Computed values

[r2SCAN] Sn2Rh3Sc2 (R3m): density of states at the Fermi level with spin-orbit coupling = 0.34 per eV per atom
[r2SCAN] Sc5Sb4S (I4/mmm): density of states at the Fermi level with spin-orbit coupling = 0.27 per eV per atom
[r2SCAN] CuYbSb2 (P4/nmm): density of states at the Fermi level with spin-orbit coupling = 1.05 per eV per atom
[r2SCAN] RuBi6O12 (P-1): density of states at the Fermi level with spin-orbit coupling = 0.17 per eV per atom
[r2SCAN] Ir3Ge7 (Im-3m): density of states at the Fermi level with spin-orbit coupling = 0.13 per eV per atom
[r2SCAN] Ta2TiC3 (Immm): density of states at the Fermi level with spin-orbit coupling = 0.29 per eV per atom, SOC-corrected cohesive energy = 7.93 eV/atom
[r2SCAN] YbPtSb (F-43m): density of states at the Fermi level with spin-orbit coupling = 1.85 per eV per atom
[r²SCAN+rVV10] Sb3SeS3 (P-1): density of states at the Fermi level with spin-orbit coupling = 0.16 per eV per atom